{"formula": "SnSbP", "sg": "Pbam", "xc": "r2SCAN+rVV10, harmonic", "lowest optical phonon at Γ (negative if imaginary) by r2SCAN [cm⁻¹]": 27, "highest phonon at Γ without the LO shift by r2SCAN [cm⁻¹]": 321, "lowest phonon among the waves that double the cell (negative if imaginary) by r2SCAN [cm⁻¹]": 18, "most imaginary phonon (negative, or 0 if there is none) by r2SCAN [cm⁻¹]": 0, "top of the phonon spectrum by r2SCAN [cm⁻¹]": 326, "mean phonon frequency by r2SCAN [cm⁻¹]": 166}
{"formula": "GeTe", "sg": "R3̄m", "xc": "r2SCAN+rVV10", "energy above competing phases [meV/atom]": -36, "states at Fermi level [per eV per atom]": 0.03}
{"formula": "B2 IrAl", "sg": "Pm-3m", "xc": "r2SCAN", "volume [Å³ per atom]": 13.4}
{"formula": "Ni₃Rh₈", "sg": "C2/m", "case": "(112̄) slab", "xc": "r2SCAN", "surface energy [J/m²]": 2.44}
{"formula": "ThTiO₄", "sg": "I4₁/amd", "xc": "r2SCAN+U", "highest vibration at Γ, without the longitudinal shift [cm⁻¹]": 832, "share of the strongest infrared line in the strength of all [%]": 46, "strength of the strongest infrared line [km/mol per formula unit]": 3457, "strength per volume of all the infrared lines [km/mol per Å³]": 83.86, "frequency of the strongest infrared line [cm⁻¹]": 642}
{"formula": "AgPbZn2O4", "sg": "I-42m", "xc": "r2SCAN", "remark": "the magnetic order is undecided", "largest atomic moment [μB]": 0.15, "magnetisation [T]": 0.08, "size of the spin polarisation at Fermi level [%]": 50}
{"formula": "YTe3Se", "sg": "P4/nmm", "xc": "r2SCAN", "plasma frequency along a [eV]": 8.52, "plasma frequency along b [eV]": 8.52, "plasma frequency along c [eV]": 0.48, "mean plasma frequency within the layers in r2SCAN [eV]": 8.52}
{"formula": "V₃MoN₄", "sg": "P6̄m2", "xc": "r2SCAN with the coupling to phonons", "Sommerfeld coefficient γ in r2SCAN [mJ/(mol K²)]": 5.93}
{"formula": "η-AuSn₄", "sg": "Ccce", "xc": "PBEsol", "net magnetic moment [μB per atom]": 0.00}
{"formula": "BeTe", "sg": "P6₃mc", "xc": "r2SCAN+rVV10", "formation energy [eV per atom]": -0.46}
{"formula": "GeCl₃", "sg": "R3̄c", "xc": "r2SCAN, from the Fermi surface", "mean plasma frequency [eV]": 2.42}
{"formula": "Sc₆MoO₁₂", "sg": "R3̄", "xc": "phonons at Γ and the response to a field (r2SCAN)", "static permittivity, as AMSET was given it": 40.4, "polar phonon's effective energy [meV]": 76}
{"formula": "ZnMoN₂", "sg": "P6₃mc", "case": "no spin", "xc": "r2SCAN", "calculated band gap [eV]": 0.26}
{"formula": "TlCuO", "sg": "C2/m", "xc": "r2SCAN+U", "calculated band gap [eV]": 0.91}
{"formula": "Be₄TeSe₃", "sg": "P4̄3m", "xc": "DD-r2SCANH with spin-orbit coupling", "calculated band gap [eV]": 3.14}
{"formula": "K₃MgBiCN₂", "sg": "P3m1", "xc": "r2SCAN+rVV10", "formation energy [eV per atom]": -0.54}